Calculated properties

- intermetallic LaInSn<sub>6</sub> [P4/mmm]: r2SCAN meta-GGA atomic volume 27.3 Å³ per atom
- intermetallic HfNbRu<sub>2</sub> [Fm-3m]: r2SCAN meta-GGA intraband plasma frequency 4.76 eV, √⟨v_F²⟩ 4.15 ×10⁵ m/s, bulk resistivity × electron mean free path 10.3 ×10⁻¹⁶ Ω m², spin polarisation of the current 5 %
- C12 F18 In1 K3 O12 [P-3]: r2SCAN meta-GGA energy offset between the first and second valence bands 0.00 eV
- potassium cadmium oxide (K<sub>6</sub>CdO<sub>4</sub>) [P6<sub>3</sub>mc]: r2SCAN meta-GGA m<sub>e</sub>* (DOS) 0.44 m₀, conduction-band effective DOS at 300 K 7.2e+18 per cm³, energy separation to the next conduction band 2.04 eV, hole effective mass 33 m₀, hole DOS effective mass 36 m₀, effective DOS N<sub>v</sub> (T = 300 K) 5.4e+21 per cm³
- FePt6Ag [P4/mmm]: r2SCAN meta-GGA 3d-projected electron count per Fe site in the occupied bands 6.4, occupied Fe 3d band center relative to the Fermi level -4.11 eV, 5d-projected electron count per Pt site in the occupied bands 9.0, occupied Pt 5d band center relative to the Fermi level -3.35 eV, 4d-projected electron count per Ag site in the occupied bands 9.8, occupied Ag 4d band center relative to the Fermi level -4.48 eV
- scandium nickel germanide (Sc<sub>2</sub>Ni<sub>3</sub>Ge<sub>5</sub>) [Cmc2<sub>1</sub>]: r2SCAN meta-GGA partial DOS of Sc 3d states at E<sub>F</sub> per eV and Sc atom 0.47, partial DOS of Ni 3d states at E<sub>F</sub> per eV and Ni atom 0.34, partial DOS of Ge 4s states at E<sub>F</sub> per eV and Ge atom 0.070, partial DOS of Ge 4p states at E<sub>F</sub> per eV and Ge atom 0.18
- intermetallic TbCoGa [Pnma]: r2SCAN meta-GGA atomic volume 17.7 Å³ per atom
- B6 O18 Sc1 Sr6 Y1 [R-3]: r2SCAN meta-GGA bulk-to-shear modulus ratio 1.70, longitudinal sound velocity v<sub>L</sub> 5.78 km/s, transverse wave speed c<sub>T</sub> 3.32 km/s, average sound velocity 3.68 km/s, Debye temperature 472 K, lower limit of lattice thermal conductivity 1.3 W/mK
- yttrium magnesium gallium germanide (YMgGaGe<sub>2</sub>) [P3m1]: r2SCAN meta-GGA interband ε<sub>2</sub> at 0.5 eV 11, interband ε<sub>2</sub> at 0.75 eV 10, interband ε<sub>2</sub> at 1 eV 19, interband ε<sub>2</sub> at 1.25 eV 22, interband ε<sub>2</sub> at 1.5 eV 23, interband ε<sub>2</sub> at 2 eV 19
- intermetallic Sr<sub>2</sub>Ir<sub>2</sub>Zn<sub>3</sub> [C2/m]: r2SCAN meta-GGA bare Drude plasma energy 3.64 eV, minimum Drude plasma frequency over polarization directions 2.51 eV, lowest plasmon energy 11.65 eV, plasmonic quality factor −ε<sub>1</sub>/ε<sub>2</sub> at 633 nm 0.44, solar absorptance of an opaque sample 42 %, daylight transmittance of a 10 nm film 37 %
- Ge2 Li1 Mn1 O6 [C2/c]: r2SCAN+U average volume of lithium atoms by Bader partitioning 3.5 Å3, average volume of manganese atoms by Bader partitioning 8.0 Å3, average volume of germanium atoms by Bader partitioning 7.5 Å3, average volume of oxygen atoms by Bader partitioning 14.4 Å3
- K4Nb2OS10 [Pca21]: r2SCAN+SOC r2SCAN gap with SOC 1.78 eV
- Sc2Mn4Ga3C3 [C2/c]: r2SCAN meta-GGA atomic volume 12.4 Å³ per atom
- intermetallic FeRhIr<sub>2</sub> [Pmm2]: r2SCAN meta-GGA atomic volume 13.7 Å³ per atom
- intermetallic ScMoFe<sub>4</sub> [F-43m]: r2SCAN meta-GGA 3d-projected electron count per Sc site in the occupied bands 1.9, occupied Sc 3d band center relative to the Fermi level -2.12 eV, 4d-projected electron count per Mo site in the occupied bands 5.4, occupied Mo 4d band center relative to the Fermi level -2.31 eV, 3d-projected electron count per Fe site in the occupied bands 6.7, occupied Fe 3d band center relative to the Fermi level -2.60 eV
- intermetallic Mg<sub>2</sub>Pd<sub>3</sub>Sn<sub>2</sub> [R3m]: r2SCAN meta-GGA average volume of magnesium atoms by Bader partitioning 6.0 Å3, average volume of palladium atoms by Bader partitioning 23.1 Å3, average volume of tin atoms by Bader partitioning 23.8 Å3
- thallium strontium cobalt oxide (TlSr<sub>2</sub>CoO<sub>5</sub>) [Cmc2<sub>1</sub>]: HSE06 hybrid DFT theoretical energy band gap 2.60 eV
- SrCeN2 [R-3m]: r2SCAN meta-GGA average Sr Bader charge 1.43 e, average Ce Bader charge 1.99 e, average N Bader charge -1.71 e
- CaCuGa4 [Cmcm]: r2SCAN meta-GGA spectral width of the hyperbolic regime 0.00 eV, average interband ε₂ between 800 and 2500 nm 63
- I2 Se2 Ti1 [P-1]: r2SCAN+rVV10 formation enthalpy -0.80 eV per atom
- MnOF2 [P21/c]: r2SCAN+U V<sub>zz</sub> at the Mn nucleus 5.87 ×10²¹ V/m², quadrupole asymmetry parameter for manganese 0.38, absolute value of the nuclear quadrupole coupling constant of manganese 46.8 MHz, highest Mn NQR frequency 13.7 MHz, V<sub>zz</sub> at the O nucleus 18.1 ×10²¹ V/m², quadrupole asymmetry parameter for oxygen 0.35
- Cl2 Eu1 H2 Ni1 O2 [P3m1]: r2SCAN+U+rVV10 m(Eu) 6.57 Bohr magnetons, m(Ni) -1.67 Bohr magnetons
- H12 N6 Ni1 O4 [C2/m]: r2SCAN+U+rVV10 shifted to the HSE06 gap refractive index along the b axis at 589 nm 1.52, refractive index n along [100] at λ = 589 nm 1.63, RI (λ = 589 nm, ⊥ ab plane) 1.80 [expt.: H12 N6 Ni1 O4 (phase not stated): refractive index 1.598 (middle principal value)]
- B2 Co1 Fe4 P1 [I4/mcm]: r2SCAN meta-GGA average Fe Bader charge 0.47 e, average Co Bader charge 0.16 e, average B Bader charge -0.57 e, average P Bader charge -0.91 e